First-principles data

Formula, Space group, Case, Theory, Remark, Isotropic ³⁵Cl hyperfine coupling a [MHz], Axial ³⁵Cl hyperfine coupling b (A∥ = a + 2b) [MHz]
4H-SiC, -, "missing silicon atom neighboring chlorine incorporated on the carbon sublattice, 4H polytype, charge +2, spin 3/2, on the hexagonal site of Si and the quasi-cubic site of C, about Cs symmetry, nucleus: Cl with 3 Si at 2.29 to 2.34 Å, part of the defect, 3.04 Å from the atom with the most spin", HSE06, a state with opposed spins is lower; the ground state is unsure; the isotropic part lacks core polarization; in a test radical the isotropic part was over 25% off the all-electron value, 18.4, 2.00
Si, -, "chlorine interstitial neighboring sulfur at a substitutional site, charge 0, spin 1/2, about Cs symmetry, nucleus: Cl with 1 Si at 2.09 Å, part of the defect, 2.76 Å from the atom with the most spin", PBEsol on HSE06 geometries, the isotropic part lacks core polarization; in a test radical the isotropic part was over 25% off the all-electron value, 60.4, -0.82
α-Al2O3, R-3c, "Cl on O's site next to a vacancy of Al, charge +1, spin 1/2, about C1 symmetry, nucleus: Cl with 1 O at 1.67 Å and 2 Al at 2.55 to 2.57 Å, part of the defect, 2.26 Å from the atom with the most spin", DD-PBE0 on HSE06 geometries, the ground state is unsure; the isotropic part lacks core polarization, 91.1, 36.5
C, Fd-3m, "Cl on C's site, charge +1, spin 1, about C2v symmetry, nucleus: Cl with 4 C at 1.69 to 2.03 Å, part of the defect, 2.03 Å from the atom with the most spin", DD-PBE0 on HSE06 geometries, the isotropic part lacks core polarization, 265, -9.35
monoclinic ZrO2, P21/c, "Cl on O's site next to a vacancy of O, charge -2, spin 1/2, on the O site with 4 Zr at a mean 2.21 Å and the O site with 3 Zr at a mean 2.09 Å, about C1 symmetry, nucleus: Cl with 3 Zr at 2.41 to 2.59 Å and 3 O at 2.67 to 2.73 Å, part of the defect, 4.38 Å from the atom with the most spin", HSE06, the isotropic part lacks core polarization; in a test radical the isotropic part was over 25% off the all-electron value, 0.45, 0.29
AlN (aluminum nitride), -, "chlorine incorporated on the nitrogen sublattice, charge -1, spin 1/2, about Cs symmetry, nucleus: Cl with 4 Al at 2.10 to 2.36 Å, part of the defect, 2.31 Å from the atom with the most spin", PBEsol on HSE06 geometries, the isotropic part lacks core polarization; in a test radical the isotropic part was over 25% off the all-electron value, -2.14, 6.07